Calculated properties

Task: estimate the r²SCAN result for Pd on the Si site (Pd_Si) in quartz (silica) (P3₂21) (spin magnetic moments of 0 and 1 μB in charge states -2 and -3, respectively) (remark: a lower electronic state was found; an unsure charge correction; one charge would lose its carrier to a band; a lower state was found; such values missed their lab check).
Answer: ΔE_rel at q = -2, initial geometry q = -3 2.60 eV

Task: estimate the optB88-vdW//r²SCAN+rVV10 result for the reaction C5H9O2* + H* → tBuCOOH at a full inhibitor layer of pivalic acid (bound by tBuCOOH + OH* → C5H9O2* + H2O; 3.6 per nm²) on amorphous Al₂O₃ surface with an OH density of 7.2 nm⁻² (lateral cell area: 1.11 nm²) (remark: r2SCAN+rVV10 missed its lab check on layers' densities and losses; one patch of a glass that a learned potential made; the slab has a lower form).
Answer: activation energy barrier 0.87 eV, reaction energy before product desorption 0.38 eV, energy of reaction to the separated products 1.70 eV and product desorption energy 1.33 eV

Task: estimate the r²SCAN+rVV10 with PBEsol's Born charges and ε∞ result for Ga/Mo co-substituted rutile TiO₂ (2 Ga and 1 Mo per 8 f.u., each replacing one Ti) (lowest-energy config. found, zero-stress cell, s.g. Imm2, ideal-rutile axes a ≤ b, monodomain, const. strain, 0 K) (remark: this method missed its lab check; the cell is polar, so this may be a frozen ferroelectric's response; undoped rutile TiO2 comes out much too soft).
Answer: ΔD/(ε0 ΔE) along b between E = ±1 MV/cm 75.5, polarization change ΔP along b under a field of 1 MV/cm applied in the stiffer sense 6.52 μC/cm², energy storage density at 1 MV/cm along b, in the stiffer direction 3.12 J/cm³, field-induced polarization at 1 MV/cm along b in the softer sense 6.67 μC/cm² and volumetric capacitive energy density at 1 MV cm⁻¹ along b, for the field sign giving the larger induced polarization 3.22 J/cm³

Task: estimate the r²SCAN + Boltzmann transport with a constant mean free path result for Pd5CdSe (P4/mmm) (r2SCAN structure) (remark: not checked against measurements).
Answer: Δρ⊥/ρ0 (orbital, averaged over three axes, Bλ = 100 T·nm) 1.7 %, Δρ⊥/ρ0 (orbital, averaged over three axes, Bλ = 1000 T·nm) 43 %, orbital magnetoresistance with field parallel to current (average of three axes, B times mean free path = 100 T nm) 0.61 % and orbital magnetoresistance with field parallel to current (average of three axes, B times mean free path = 1000 T nm) 16 %